HSE06 + SOC run on tetragonal AlInSrTe4 (P4/nbm), mobile holes (h⁺) finished: Seebeck coefficient at 600 K (doping 1e+18 per cm³) = 633 μV/K, Seebeck coefficient at 600 K (doping 1e+19 per cm³) = 435 μV/K, Seebeck coefficient at 600 K (doping 1e+20 per cm³) = 242 μV/K, Seebeck coefficient at 600 K (doping 1e+21 per cm³) = 78 μV/K
HSE06 + SOC run on K2SO4 (Pnma), holes (remark: The holes are so heavy that they may hop rather than move in bands, which the calculation assumes) finished: Seebeck coefficient at 600 K (doping 1e+18 per cm³) = 842 μV/K, Seebeck coefficient at 600 K (doping 1e+19 per cm³) = 644 μV/K, Seebeck coefficient at 600 K (doping 1e+20 per cm³) = 446 μV/K, Seebeck coefficient at 600 K (doping 1e+21 per cm³) = 252 μV/K